GaPt2YGe (space group P4/nmm); r2SCAN meta-GGA; absorption cross section per particle volume (C_abs/V) for a small sphere immersed in water, 400 to 700 nm 22 μm²/μm³; absorption cross section per particle volume (C_abs/V) for a small sphere immersed in water, 700 to 1350 nm 5.1 μm²/μm³
Ba (space group Im-3m); r2SCAN meta-GGA; mean Bader charge on barium atoms 0.00 e
BaIr4Ge6 (space group Fmm2); r2SCAN meta-GGA; ρλ along the worst axis 223 ×10⁻¹⁶ Ω m²
ReRaO4 (space group I41/a); r2SCAN shifted to the HSE06 gap; calculated absorption onset energy minus bandgap 0.08 eV; E_onset (direct absorption, α = 10/μm) 5.71 eV; direct optical absorption coefficient α at λ = 589 nm 0.00 per μm; ideal solar cell efficiency for a 0.5 μm thick absorber with direct absorption only 14.5 %
GaCuIrMg3Y3 (space group P-6); r2SCAN meta-GGA; absorption cross section per particle volume (C_abs/V) for a small sphere immersed in water, 400 to 700 nm 19 μm²/μm³; absorption cross section per particle volume (C_abs/V) for a small sphere immersed in water, 700 to 1350 nm 5.6 μm²/μm³
UCs2O2F4 (space group C2/m); r2SCAN meta-GGA; formation energy per atom -3.36 eV per atom
Co9ZrY2 (space group R-3m); r2SCAN meta-GGA; mean Bader basin volume V_Bader of Y 14.2 Å³; mean Bader basin volume V_Bader of Zr 14.6 Å³; mean Bader basin volume V_Bader of Co 14.1 Å³
Au2Zn2Sn (space group P4/mbm); r2SCAN meta-GGA; unscreened plasma frequency 7.26 eV; vF,rms 10.0 ×10⁵ m/s; resistivity–mean free path product (ρλ) 10.0 ×10⁻¹⁶ Ω m²; ωp,min 7.16 eV; Drude plasma energy (maximum over directions) 7.46 eV; ρ0λ along the best axis 8.93 ×10⁻¹⁶ Ω m²
RbNpSnTe3 (space group P21/m); r2SCAN+rVV10; mh* along b 0.27 m_e
BeN6O14 (space group Fdd2); r2SCAN+rVV10; energy above hull (E_hull) 31 meV per atom; cohesive energy Ec 3.92 eV per atom; density 2.20 g/cm³
Mo2Ta (space group I4/mmm); r2SCAN meta-GGA; mean Bader charge on tantalum atoms 0.58 e; mean Bader charge on molybdenum atoms -0.29 e
Zn2CuAsO6 (space group C2/c); r2SCAN meta-GGA; mean Bader basin volume V_Bader of Cu 8.1 Å³; mean Bader basin volume V_Bader of Zn 10.2 Å³; mean Bader basin volume V_Bader of As 5.9 Å³; mean Bader basin volume V_Bader of O 11.7 Å³
ScHfGa2 (space group Amm2); r2SCAN meta-GGA; formation energy per atom -0.62 eV per atom
In4La3Si (space group I4/mcm); r2SCAN meta-GGA; absorption cross section per particle volume (C_abs/V) for a small sphere immersed in water, 400 to 700 nm 19 μm²/μm³; absorption cross section per particle volume (C_abs/V) for a small sphere immersed in water, 700 to 1350 nm 6.4 μm²/μm³
Ni2BaGe (space group R-3m); r2SCAN meta-GGA; N(EF) 0.71 per eV per atom
Ir2Co3Ca2B4 (space group Fmmm); r2SCAN meta-GGA; ρλ along the worst axis 21.5 ×10⁻¹⁶ Ω m²